First-principles data

Calculations on a surface Ga atom (bonded to 3 O, and to N of the adsorbate; 1.1 Å below the adsorbate-free surface's top heavy atom) beside the adsorbed product of the step O-Zr(C5H5)(NMe2)2* + H2O → O-Zr(C5H5)(NMe2)(OH)* + HNMe2 (earlier: ZrCp(NMe2)3 binds at O-H and loses NMe2 as HNMe2) on non-crystalline InGaZnO4 carrying 6.9 OH per nm² of surface (areal coverage of 0.86 per square nanometer) with r²SCAN ΔSCF on r²SCAN+rVV10 geometries (remark: its lab check passed, but had no case like this; one small patch, and a learned potential made the glass; the surface is metastable, as it has a lower form; the product may have lower forms) yield a core-level Ga 2p3/2 binding-energy shift (relative to the substrate's own line) of 0.21 eV, an initial-state part of the Ga 2p3/2 shift (relative to the substrate's own line) of 0.04 eV and a final-state (screening) part of the Ga 2p3/2 shift (relative to the substrate's own line) of 0.17 eV.

Calculations on a freestanding (001)-oriented ZrO2 thin film 6 cation layers thick, cut from the ferroelectric orthorhombic Pca2_1 phase (polar axis ∥ c, 1×2 cell (53 Å²), per cell: 2 OH⁻ added on the (+) face, as many H⁺ on the (−) face, 2 mid-film Zr replaced by In, 1 O vacancy) with one-shot HSE06 on r²SCAN+rVV10 orbitals and geometries (remark: not checked against measurements; sensitive to the arrangement of H; the k-mesh can miss a band edge) yield an ionisation energy (polarization's positive face) of 7.35 eV, an ionisation energy (polarization's negative face) of 7.79 eV, an electron affinity (polarization's positive face) of 2.14 eV, an electron affinity (polarization's negative face) of 2.58 eV and a calculated band gap (counting any surface states) of 5.2 eV.

With r²SCAN ΔSCF on r²SCAN+rVV10 geometries, we obtain for an N atom (in F4H3N2W; bonded to 2 H, N and W) of the adsorbed product of the step O-WF5* + N2H4 → O-WF4(NHNH2)* + HF (earlier: WF6 binds at O-H and loses F as HF) on (101) surface of α-cristobalite SiO2 with a single-silanol density of 4.9 nm⁻² (areal coverage of 0.61 per square nanometer) (remark: not checked against measurements; the product may have lower forms) a core-level N 1s binding-energy shift (relative to N bonded to 2 H and N in gaseous N2H4) of 1.73 eV, an initial-state part of the N 1s shift (relative to N bonded to 2 H and N in gaseous N2H4) of 3.37 eV and a final-state (screening) part of the N 1s shift (relative to N bonded to 2 H and N in gaseous N2H4) of -1.64 eV.

With PBE0-D3(BJ)/SMD//B3LYP-D4, we obtain for the reaction of H2O2 with Ge(OH)(OGeOH) in water to give Ge(OH)(OOH) and Ge(OH)2 (purely implicit solvation in pure water, undissociated molecules at 1 M) (remark: checked against only a few measurements) a Gibbs energy of reaction at 25 °C of 5.1 kJ/mol.

With r²SCAN-D4//ωB97X-D3(BJ), we obtain for the reactant complex (RC) of the oxidative addition IrCl3(g) + CH3OH(g) → IrH(CH3O)Cl3(g) (multiplicity = 3) (remark: not checked against measurements; strong spin-orbit coupling is left out) an enthalpy at 298 K relative to the separated reactants of -116.8 kJ/mol.

With DFT-PBEsol, we obtain for the band of the skeletal bend at N bonded to two C and Ge (mixed with the Ge-N stretch of N bonded to two C and Ge; motion of the slab's own bonds; one mode per cell) at the reacting site after the step SiMe3(NMe2) → SiMe3* + NMe2* on bare Ge(100), with buckled dimers (p(2×2)) (1.3 nm² cell) (remark: not checked against measurements; the product may have lower forms) an infrared intensity (per cell, field normal to the surface) of 1.1 km/mol.

With transition-state theory on r²SCAN+rVV10, we obtain for a single Ta adatom on 3% biaxially tensile-strained Cu(100) (remark: not checked against measurements; the adatom is metastable, as it's lower once it enters or rearranges the surface; functionals disagree on its spin; the prefactor is assumed, and may be tenfold off) a rate per path of exchange with a surface atom (25 °C) of 2.8e+08 s⁻¹, a rate per path of exchange with a surface atom (100 °C) of 1.7e+09 s⁻¹, a rate per path of exchange with a surface atom (250 °C) of 1.4e+10 s⁻¹ and a rate per path of exchange with a surface atom (400 °C) of 4.3e+10 s⁻¹.

With PBEsol on rescaled r²SCAN geometries, we obtain for (100) cleavage with Zn replacing Mo atoms at the fracture plane in Mo in Im-3m (Zn areal density 2.52 nm⁻², i.e. 1 per 4 in-plane primitive cells, uncharged cell, interlayer spacing 1.58 Å at the cut) (remark: the same calculation in r2SCAN missed its lab check; may be of another magnetic state) a change in the relaxed work of separation per Zn atom (its segregation energy from the crystal to the new surface, negative if it embrittles) of -1.99 eV and a relative change in the relaxed work of separation (from the pure crystal's) of -11.5 %.

With DFT-PBEsol, we obtain for (Sc, P) co-doped rutile TiO2 with 1 Sc and 1 P on Ti sites in 16 formula units (most stable configuration found, fully relaxed cell, monoclinic Cm, parent rutile axes with a ≤ b, monodomain, constant strain, T = 0 K) (remark: the same calculation in r2SCAN+rVV10 missed its lab check; functionals disagree on whether it's polar; seems to include a switch that may be irreversible; the cell is polar, so this may be a frozen ferroelectric's response; undoped rutile TiO2 comes out much too soft) a permittivity between fields of ±1 MV/cm (along c) of 296, a polarization induced by 1 MV/cm (along c, in the stiffer sense) of 18.57 μC/cm², an energy density stored at 1 MV/cm (along c, in the stiffer sense) of 7.74 J/cm³, a polarization induced by 1 MV/cm (along c, in the softer sense) of 33.62 μC/cm² and an energy density stored at 1 MV/cm (along c, in the softer sense) of 7.85 J/cm³.

Calculations on Co on In's site in bixbyite In2O3 in Ia-3 (S6-symmetric In site, charge +1, 1 unpaired electron, no free-carrier scattering, 1e20 defects/cm³) with PBEsol (partly with r²SCAN force constants) + T-matrix and Boltzmann transport (remark: the same calculation in r2SCAN missed its lab check on dopants that give free carriers; the defect's scattering is probably a little low; leaves out scattering by the defect's spin or reorientation; the change in the bonds probably reaches beyond the atoms calculated; sensitive to a small gap between the defect's levels) yield a mean phonon-defect scattering rate from the force-constant change alone (0.5 THz) of 0.0073 ns⁻¹, a mean phonon-defect scattering rate from the force-constant change alone (1 THz) of 0.11 ns⁻¹, a mean phonon-defect scattering rate from the force-constant change alone (1.5 THz) of 0.61 ns⁻¹, a mean phonon-defect scattering rate from the force-constant change alone (2 THz) of 2.5 ns⁻¹, a mean phonon-defect scattering rate from the force-constant change alone (3 THz) of 30 ns⁻¹ and a mean phonon-defect scattering rate from the force-constant change alone (4 THz) of 56 ns⁻¹.

Calculations on ruthenium interstitial in amorphous MgAl2O4 (charge state +3, averaged over the lowest-energy site in each cell) with DFT (r2SCAN) (remark: a learned potential made the glass) yield a Bader charge of Ru of 1.49 e and a net spin moment of 2 μB.

With r²SCAN+rVV10 + transition-state theory with a kT/h prefactor, we obtain for V_O near the interfaces of SiO2 on the two polar faces of 4H-SiC (2.6 Å into the amorphous SiO2 from interface 2, the C face, (000-1), of 4H-SiC against SiO2, total charge 0, reaction: Si-Si + H2 → Si-H + H-Si) (remark: one path at one site in one model; not checked against measurements) a log10 of the zero-point-corrected forward rate per second (at 125 °C) of -13.4, a log10 of the zero-point-corrected forward rate per second (at 400 °C) of -2.4, a log10 of the zero-point-corrected reverse rate per second (at 125 °C) of -27.1 and a log10 of the zero-point-corrected reverse rate per second (at 400 °C) of -10.5.

Calculations on N on the O site (NO) in cubic Y2O3 (spin state with total moment 1 μB for defect charge +2 and 0 μB for defect charge +1) with DD-r²SCAN (remark: one charge is never the lowest (negative U); the spin is unsure) yield a transition level above valence band (+2/+1) of 2.79 eV and a transition level below conduction band (+2/+1) of 4.02 eV.

Calculations on an O atom (bonded to 3 Si at 1.78 to 1.82 Å; 4.5 Å from the defect's centre; 5.6 Å into the amorphous SiO2 from the interface) at an O vacancy (charge +2; 4.3 Å into the amorphous SiO2 from the interface) in a stack of SiO2/GaN(1-100) with HSE06 ΔSCF (remark: atoms' shifts narrowly missed their lab check; one small model of the interface; not converged with the cell's size) yield a core-level O 1s binding-energy shift (relative to the same atom without the defect) of 3.01 eV.

With PBEsol on HSE06 geometries, we obtain for the complex formed by Ca on the Al site and Y on the Al site (CaAl–YAl) in alpha-Al2O3 in R-3c (charge 0, spin 1/2, about C1 symmetry, nucleus: Al with 6 O at 1.84 to 1.98 Å, 1.98 Å from the atom with the most spin) (remark: the isotropic part lacks core polarization) an isotropic ²⁷Al hyperfine coupling a of -9.11 MHz and an axial ²⁷Al hyperfine coupling b (A∥ = a + 2b) of 1.28 MHz.

With DD-RSH-CAM, we obtain for Au on the La site (AuLa) in rhombohedral LaAlO3 in R-3c a distance from the Au atom to its nearest neighbour, O (charge -2) of 2.56 Å, a displacement of the Au atom from the lattice site (charge -2) of 0.02 Å, a distance from the Au atom to its nearest neighbour, O (charge -3) of 2.74 Å, a displacement of the Au atom from the lattice site (charge -3) of 0.01 Å, a distance from the Au atom to its nearest neighbour, O (charge -4) of 2.82 Å and a displacement of the Au atom from the lattice site (charge -4) of 0.02 Å.

Calculations on SiH4(ads) → SiH3(ads) + H(ads) on Si-terminated tetragonal MoSi2(112), C6H6-precovered at 1.8 nm⁻² (lateral cell area: 1.65 nm²) with optB88-vdW//rev-vdW-DF2 (remark: the same calculation in rev-vdW-DF2 missed its lab check on clean surfaces' barriers; the clean surface's cell may differ in width; it binds differently on the clean surface) yield an energy of the transition state less that on the clean surface, both relative to the gas of -0.11 eV.

Calculations on the bond-breaking step CH3OH* → CH2OH* + hydrogen adatom on ruthenium (0001) with a preadsorbed CH3 density of 5.9 nm⁻² (lateral cell area: 1.02 nm²) with RPBE//rev-vdW-DF2 (remark: any barrier to entering the layer is left out) yield an energy of the transition state relative to the gas-phase reactant of 1.14 eV.

Calculations on H loss from adsorbed SiH3CH3 to give SiH2CH3* and H* on the Ni/Si termination of NiSi(111) after preadsorption of 5.2 CH3/nm² (lateral cell area: 1.16 nm²) with harmonic transition-state theory on rev-vdW-DF2 (remark: this method missed its lab check on clean surfaces' barriers; any barrier to entering the layer is left out; DFT didn't follow the whole path) yield a log10 of the reaction probability per collision from the gas (300 °C, if the layer doesn't block it) of -6.8.

Calculations on an extra Cr atom in hydrogenated amorphous silicon nitride (SiN:H) with 20% H (charge +3, Fermi level at mid-gap, mean over cells' lowest sites) with DFT (r2SCAN) (remark: not checked against measurements; the glass is a bond-switching model; the glass settled further in some cells; the guest binds to a flaw of the glass in some cells) yield a solution energy (against bulk Cr) of 4.37 eV and a solution energy (against a free Cr atom) of 0.89 eV.

With DFT-PBEsol, we obtain for the band of the Hf-O stretch of O bonded to three Hf and Si (one mode per cell) at the reacting site after the step O-H* + SiCl4 → O-SiCl3* + HCl on hydroxylated m-HfO2(-111) surface (OH coverage: 2.3 nm⁻² terminal, 2.3 nm⁻² bridging) (A_cell = 1.3 nm²) (remark: not checked against measurements; the product may have lower forms; less sure, as it couples to atoms that were held) an infrared intensity (per cell, field normal to the surface) of 0.4 km/mol.

With r²SCAN+rVV10, we obtain for a free-standing (100) film of 6 cation layers cut from non-polar orthorhombic (Pbcn) ZrO2 (indexed on a 5.0 × 5.6 × 5.2 Å cell, bare) (remark: not checked against measurements; the Pbcn crystal isn't quite a minimum; it may have no barrier to the lower form; only metastable) a mean bond length of O bound to 2 cations (at the surface) of 2.02 Å, a mean Bader charge of O bound to 2 cations (at the surface) of -1.25 e, a mean bond length of O bound to 3 cations (at the surface) of 2.16 Å and a mean Bader charge of O bound to 3 cations (at the surface) of -1.36 e.

Calculations on the elementary step SiCl2F* → SiClF* + Cl* on the Si-terminated ZrSi2(021) surface, axes c < a < b with harmonic transition-state theory on RPBE//rev-vdW-DF2 (remark: the saddle has no imaginary mode on a rigid slab; the barrier may be too low, as DFT didn't follow the whole path) yield a log10 of the forward rate constant in s⁻¹ (200 °C) of 6.0, a log10 of the forward rate constant in s⁻¹ (300 °C) of 7.1, a log10 of the forward rate constant in s⁻¹ (400 °C) of 7.8 and a log10 of the backward rate constant in s⁻¹ (300 °C, per site at unit coverages) of 1.8.

With transition-state theory with Eckart tunneling on ωB97M-V//ωB97X-D3(BJ), we obtain for the gas-phase silylation reaction Al(N(CH3)2)3 + Si2H6 → Al(N(CH3)2)2(SiH3) + SiH3N(CH3)2 (remark: not checked against measurements) a log10 of the reaction probability per collision (100 °C, high-pressure limit) of -13.5, a log10 of the reaction probability per collision (200 °C, high-pressure limit) of -11.9, a log10 of the reaction probability per collision (300 °C, high-pressure limit) of -10.8 and a log10 of the reaction probability per collision (400 °C, high-pressure limit) of -10.1.